{"compound": "K2LiVO4", "space_group": "C2/m", "method": "r2SCAN meta-GGA", "remark": "with a line 98% as strong at 845 cm⁻¹", "position of the strongest Raman peak between 700 and 1400 cm⁻¹ [cm⁻¹]": 882}
{"compound": "lanthanum sulfide bromide", "space_group": "Pbca", "method": "HSE06+D3", "net magnetic moment μ [μB per atom]": 0.00}
{"compound": "MnFeCo6", "space_group": "Amm2", "system": "(011) slab", "method": "r2SCAN meta-GGA", "γ_surf [J m-2]": 2.62}
{"compound": "Sr5Sn2As6", "space_group": "Pbam", "method": "r2SCAN+rVV10", "B_0 [GPa]": 45}
{"compound": "Mn6CoOs", "space_group": "Cmmm", "method": "r2SCAN meta-GGA", "modulus of elasticity in shear [GPa]": 79, "Young's modulus [GPa]": 195}
{"compound": "Ca6ZrO8", "space_group": "Fm-3m", "method": "HSE06 hybrid DFT", "aa component of the lattice thermal conductivity tensor at room temperature (phonon Boltzmann equation, DFT-HSE06) [W/(m K)]": 6.89, "κ_lat along the b axis at room temperature from the phonon Boltzmann equation in HSE06 [W/(m K)]": 6.89, "phonon thermal conductivity along c at room temperature from Boltzmann transport calculations with the HSE06 hybrid functional [W/(m K)]": 6.89, "HSE06 BTE mean free path Λ_50 at 50% thermal conductivity accumulation at room temperature [nm]": 50.1, "isotropic average of κ_l at room temperature in the absence of isotopic disorder (HSE06 Boltzmann transport calculation) [W/(m K)]": 6.98, "proportion of heat-carrying phonon scattering due to 4-phonon interactions at room temperature (Peierls-Boltzmann equation, HSE06 hybrid functional) [%]": 5.0}
{"compound": "Ca2Ag5", "space_group": "Ibam", "system": "(010) slab", "method": "r2SCAN meta-GGA", "workfunction [eV]": 3.24}
{"compound": "Y5CuPb3", "space_group": "P6_3/mcm", "method": "r2SCAN meta-GGA", "B_0 [GPa]": 64}